Simulation summary

crystal; space group; case; theory; remark; top zone-centre optical mode [cm^-1]
Ni4BC; P4/mmm; -; PET-OMat-S (machine-learned potential); without LO-TO splitting; 581
TiRh7; Fm-3m; +3% biaxial strain in the (001) plane; DFT (r2SCAN); without LO-TO splitting; 243